Calculated properties

## Ba4GeO (space group Cmcm), (201) surface
r2SCAN results
surface energy: 0.3 J/m²

## Hf5Si3 (space group P63/mcm), (0001)-oriented surface
r2SCAN results
surface energy: 2.0 J/m²

## ZrZn4 (space group Fm-3m), (111) surface
r2SCAN results
surface energy: 1.6 J/m²

## CNS2F5 (space group P-1), (1-10)-oriented surface
r2SCAN+rVV10 results
surface energy: 0.1 J/m²

## LaAlN2 (space group I-42d), (211)-oriented surface
r2SCAN results
surface energy: 1.3 J/m²

## La5Al3Ti3O18 (space group C2/m), (10-1)-oriented surface
r2SCAN results
remark: may be polar
surface energy: 1.5 J/m²

## CuNi2Te2 (space group Pmm2), (012)-oriented surface, no spin
r2SCAN results
surface energy: 0.4 J/m²

## TbBiCu2O2S2 (space group P4mm), (101)-oriented surface
r2SCAN results
remark: may be polar
surface energy: 0.8 J/m²

## Zr2S (space group Pnma), (100)-oriented surface
r2SCAN+rVV10 results
surface energy: 1.6 J/m²

## KInTe2 (space group R-3m), (10-14)-oriented surface
r2SCAN+rVV10 results
surface energy: 0.2 J/m²

## Mg12Zn7Al2 (space group P3), (0001)-oriented surface
r2SCAN results
surface energy: 0.6 J/m²

## LiMgZnAlS4 (space group I-4), (110)-oriented surface
r2SCAN results
surface energy: 0.7 J/m²

## Y3Zr2PbSn2 (space group Cmcm), (201) surface
r2SCAN results
surface energy: 1.3 J/m²

## InPaO4 (space group P2/c), (110)-oriented surface
r2SCAN results
surface energy: 1.2 J/m²

## EuGa14SiAs16 (space group I-42m), (101)-oriented surface
r2SCAN results
surface energy: 0.6 J/m²

## BaLa2O4 (space group R-3m), (01-12)-oriented surface
r2SCAN+U results
surface energy: 0.8 J/m²

## BeS (space group Cc), (10-1) surface
r2SCAN results
surface energy: 0.8 J/m²

## Ga9Ge2SiBiAs5 (space group C2), (51-1)-oriented surface
r2SCAN results
surface energy: 0.7 J/m²

## RaRhAl4 (space group P4/nbm), (212) surface
r2SCAN results
surface energy: 0.6 J/m²

## Sr5Ge2 (space group C2/c), (100) surface
r2SCAN results
surface energy: 0.5 J/m²

## Sr2FeMoO6 (space group Fm-3m), (110) surface
r2SCAN results
surface energy: 1.1 J/m²

## FeIr4 (space group I4/m), (231)-oriented surface
r2SCAN results
surface energy: 2.7 J/m²

## (CO2)(TeF6) (space group R-3), (11-20) surface
r2SCAN+rVV10 results
surface energy: 0.1 J/m²

## SrZn5 (space group P6/mmm), (10-10)-oriented surface
r2SCAN results
surface energy: 0.9 J/m²

## LaSc4O6 (space group Cmcm), (013)-oriented surface
r2SCAN results
surface energy: 1.1 J/m²

## MnFeCo2 (space group P4/mmm), (001)-oriented surface
r2SCAN results
surface energy: 2.6 J/m²

## Ni3GaSb (space group P-6m2), (10-13)-oriented surface, no spin
r2SCAN results
surface energy: 1.6 J/m²

## ZnMn3Al8O16 (space group P-4m2), (211)-oriented surface
r2SCAN+U results
remark: may be polar
surface energy: 1.8 J/m²

## CsBaSr2Mg7Al9N16 (space group P1), (100) surface
r2SCAN results
remark: may be polar
surface energy: 1.4 J/m²

## Hf2GeC MAX phase, (20-21)-oriented surface
r2SCAN results
surface energy: 2.0 J/m²

## SrMg2Se3 (space group P-3m1), (10-12) surface
r2SCAN+rVV10 results
surface energy: 0.5 J/m²

## TiTaB3 (space group Cmcm), (151)-oriented surface
r2SCAN results
surface energy: 3.4 J/m²